Computed values

| Crystal | Space group | Method | Average net Bader charge per Sc atom [e] | Average net Bader charge per Ta atom [e] | Average net Bader charge per Nb atom [e] | Average net Bader charge per C atom [e] |
|---|---|---|---|---|---|---|
| C6 Nb1 Sc3 Ta2 | #12 | r2SCAN meta-GGA | 1.73 | 2.10 | 1.96 | -1.89 |